DFT results

We ran DFT (LDA) on ordered Mg0.5Zn0.5O [P3m1] (P3m1-ordered, unlike-pair fraction 50%) and found that its energy relative to the P3m1 order with 17% unlike pairs is -5.163 meV/atom.